Simulation summary

With r2SCAN, we obtain for Cs2Y2Hg2SeS5 (space group Amm2) (remark: doubtful) a hole effective mass mh* harmonically averaged over directions of 0.668 m_e.
Calculations on Sc6AlInN8 (space group P2) with r2SCAN yield a hole effective mass mh* harmonically averaged over directions of 0.506 m_e and a Sc3InN4–Sc3AlN4 mixing energy (P2/c endmembers as reference) of 15.29 meV per atom.
With PBEsol, we obtain for Sc4In2AlGa3N10 (space group Cm) a hole effective mass mh* harmonically averaged over directions of 0.679 m_e and a Sc2InAl2N5–Sc2InGa2N5 mixing energy (R-3m endmembers as reference) of 2.096 meV per atom.
With LDA, we obtain for a nanosheet of Mo2S2SeTe (space group Cm) (2-layer stack) a hole effective mass mh* harmonically averaged over directions of 1.378 m_e.
With AM05, we obtain for TiGeSi2O8 (space group C2) a hole effective mass mh* harmonically averaged over directions of 2.551 m_e.
With r2SCAN, we obtain for alarsite (AlAsO4) (remark: doubtful) a hole effective mass mh* harmonically averaged over directions of 3.843 m_e.
Calculations on MgCdGe2As4 (space group I-4) with PBEsol (remark: doubtful: the gap is so narrow that the bands may be inverted) yield a hole effective mass mh* harmonically averaged over directions of 0.065 m_e.
Calculations on MgZnSi2O6 (space group R3) with PBE (remark: doubtful) yield a hole effective mass mh* harmonically averaged over directions of 2.519 m_e.
With GLLB-SC, we obtain for a nanosheet of ZnPS3 (space group C2/m) (2-layer stack) a hole effective mass mh* harmonically averaged over directions of 0.527 m_e.
Calculations on Hf3S5Te (space group R3) with PBE+D3(BJ) yield a hole effective mass mh* harmonically averaged over directions of 0.401 m_e.
Calculations on SrPbZrTiO6 (space group Pmm2) with rSCAN yield a hole effective mass mh* harmonically averaged over directions of 0.575 m_e.
With LDA, we obtain for Sb8SeS11 (space group Pm) a hole effective mass mh* harmonically averaged over directions of 0.951 m_e.